Calculated properties

When C2SiTi2V (space group P-6m2) is calculated with PET-MAD-S 1.6 (machine-learned potential), the formation energy is -0.86 eV/atom.
We ran r²SCAN on BaGe2PdSi (space group I4mm) and found that its formation energy is -0.55 eV/atom.
We ran PET-OMAD-S (machine-learned potential) on Mg2Te3Zn (space group P63/mcm) and found that its formation energy is -0.63 eV/atom.
When L10 PtV is calculated with vdW-DF3-opt1, the formation energy is -0.57 eV/atom.
When GaAlNP (space group P3m1) is calculated with MS-B86bl, the formation energy is -0.33 eV/atom.
When CN4Ta4Ti (space group P3m1) is calculated with PBEsol, the formation energy is -1.15 eV/atom.
When ordered Mg0.25Cd0.75S0.25Te0.75 (space group R3m) is calculated with PBEsol, the formation energy is -0.52 eV/atom.
When V3PtB4 (space group Pmmm) is calculated with PBEsol, the formation energy is -0.74 eV/atom.
We ran r2SCAN+SOC on BaPt2Y (space group P4/mmm) and found that its formation energy is -1.00 eV/atom.
When Ca2HgO3 (space group R-3m) is calculated with r²SCAN, the formation energy is -2.34 eV/atom.
We ran PET-MAD-S 1.6 (machine-learned potential) on ordered InSbTe2.5Se0.5 (space group Pm) (remark: doubtful: it includes the strain energy of another functional's geometry) and found that its formation energy is -0.30 eV/atom.
We ran PBEsol on Cd3HgSb4AsP3 (space group Cm) and found that its formation energy is 0.12 eV/atom.
When Ta4WC2N3 (space group P3m1) is calculated with HSE06, the formation energy is -0.84 eV/atom.
We ran r2SCAN+rVV10 on CsMgNaSe2 (space group I-4m2) and found that its formation energy is -1.40 eV/atom.
We ran MS1 on Ba2MgS2Br2 (space group I4/mmm) and found that its formation energy is -2.14 eV/atom.
When SbTiV2 (space group P42/mmc) is calculated with optB88-vdW (remark: doubtful: it includes the strain energy of another functional's geometry), the formation energy is -0.19 eV/atom.
We ran PBEsol on As3Ga2In4N3 (space group Pmm2) and found that its formation energy is 0.01 eV/atom.
We ran PBEsol on BeMg7Se8 (space group P3m1) and found that its formation energy is -1.14 eV/atom.
When Si6Ta2W (space group C222) is calculated with r²SCAN, the formation energy is -0.38 eV/atom.
When ordered CdS0.5Se0.5 (space group P63mc) is calculated with LDA (remark: doubtful: it includes the strain energy of another functional's geometry), the formation energy is -0.58 eV/atom.
We ran r²SCAN on ordered Zn0.2Hg0.8Se (space group I-4) and found that its formation energy is -0.37 eV/atom.
We ran vdW-DF-cx on IrSc4Zn3 (space group P4/mmm) (remark: doubtful: it includes the strain energy of another functional's geometry) and found that its formation energy is -0.58 eV/atom.
When CuHf3Ru2 (space group P4/mmm) is calculated with SCAN+rVV10 (remark: doubtful: it includes the strain energy of another functional's geometry), the formation energy is -0.68 eV/atom.
We ran r²SCAN on Ag2PdY3 (space group P4/mmm) and found that its formation energy is -0.53 eV/atom.
When ordered Pb2HgSe1.5Te1.5 (space group Cm) is calculated with SOGGA, the formation energy is -0.26 eV/atom.
We ran r²SCAN on CaNa4Sb2 (space group R-3m) and found that its formation energy is -0.70 eV/atom.
When C2VW (space group P-6) is calculated with MS-PBEl, the formation energy is 0.12 eV/atom.
When AuCo3FeTi (space group R3m) is calculated with MACE-MPA-0 (machine-learned potential), the formation energy is -0.17 eV/atom.
When BaCl2H (space group P2/m) is calculated with PBEsol, the formation energy is -1.99 eV/atom.
When MgPb2SSe2 (space group P-3m1) is calculated with HSE06 (remark: doubtful: it includes the strain energy of another functional's geometry), the formation energy is -0.82 eV/atom.
When AgCu2Mg3 (space group P4/mmm) is calculated with HSE06, the formation energy is -0.14 eV/atom.
When Na2ThBr6 (space group P-31m) is calculated with SCAN (remark: doubtful: it includes the strain energy of another functional's geometry), the formation energy is -2.01 eV/atom.